{"compound": "bare cubic-phase TaN(100) with a distortion", "system": "reaction hexyne → C6H10* (in which its C bonds to the surface's N; hexyne = 3-hexyne), cell footprint 1.54 nm², gas pressure set to 10 Pa", "method": "transition-state theory on r2SCAN+rVV10", "remark": "this method missed its lab check on sticking probabilities; a structure isn't fully relaxed; the ideal slab's distortion is peculiar to this cell; the product can fall back, so it assumes a further step that takes 1 s; with estimated vibrations", "log10 of the net rate per site in s⁻¹, ignoring competing reactions (150 °C)": -3.5, "log10 of the net rate per site in s⁻¹, ignoring competing reactions (250 °C)": -1.9, "log10 of the net rate per site in s⁻¹, ignoring competing reactions (350 °C)": -1.8, "log10 of the net rate per site in s⁻¹, ignoring competing reactions (450 °C)": -1.8}
{"compound": "clean (100) surface of TiN", "system": "reaction [C12H28NSi]* + Ru(EtCp)2 → EtCp* + [C12H28NSi]Ru(EtCp)* (Ru(EtCp)2 = bis(ethylcyclopentadienyl)ruthenium) at a full inhibitor layer of (dimethylamino)dimethyl(octyl)silane (bound by SiMe2(nOct)(NMe2) → SiC12H28N* + ½ H2; 1.1 per nm²), less one molecule per cell,, cell footprint 1.78 nm², gas pressure set to 10 Pa", "method": "transition-state theory on optB88-vdW//r2SCAN+rVV10", "remark": "not checked against measurements; from a constrained structure, not a true saddle; its electronic state is in doubt; the final products' energy is unknown; with estimated vibrations", "log10 of the net rate per site in s⁻¹, ignoring competing reactions (150 °C)": -46.6, "log10 of the net rate per site in s⁻¹, ignoring competing reactions (250 °C)": -36.8, "log10 of the net rate per site in s⁻¹, ignoring competing reactions (350 °C)": -31.0}
{"compound": "amorphous Si2N2O with 1.7 NH2, 3.4 OH and 3.4 NH per nm²", "system": "reaction O-H* + Hf(NMe2)4 → O-Hf(NMe2)3* + HNMe2 (Hf(NMe2)4 = tetrakis(dimethylamido)hafnium) at a full inhibitor layer of (dimethylamino)trimethylsilane (bound by SiMe3(NMe2) + H* → SiC3H9* + C2H7N; 2.5 per nm²), 1.18 nm² cell, gas at 10 Pa", "method": "transition-state theory on r2SCAN+rVV10", "remark": "not checked against measurements; from a constrained structure, not a true saddle; its edge-sharing tetrahedra may be unusually reactive; one patch of a glass that a learned potential made; the final products' energy is unknown; the slab has a lower form; with estimated vibrations", "log10 of the net rate per site in s⁻¹, ignoring competing reactions (150 °C)": -50.3, "log10 of the net rate per site in s⁻¹, ignoring competing reactions (250 °C)": -42.4, "log10 of the net rate per site in s⁻¹, ignoring competing reactions (350 °C)": -37.1}
{"compound": "clean molybdenum (110) surface", "system": "reaction [C12H28NSi]* + MoO2Cl2 → Cl* + [C12H28NSi]MoO2Cl* at a full inhibitor layer of (dimethylamino)dimethyl(octyl)silane (bound by SiMe2(nOct)(NMe2) → SiC12H28N* + ½ H2; 2.6 per nm²), cell footprint 1.54 nm², gas pressure set to 10 Pa", "method": "transition-state theory on rev-vdW-DF2//r2SCAN+rVV10", "remark": "not checked against measurements; from a constrained structure, not a true saddle; the adsorbed precursor is ionized, so this holds only at about one per cell; the product can fall back, so it assumes a further step that takes 1 s; the top may be a constrained point on the way into the layer; with estimated vibrations", "log10 of the net rate per site in s⁻¹, ignoring competing reactions (250 °C)": -11.0, "log10 of the net rate per site in s⁻¹, ignoring competing reactions (400 °C)": -11.8, "log10 of the net rate per site in s⁻¹, ignoring competing reactions (550 °C)": -12.2}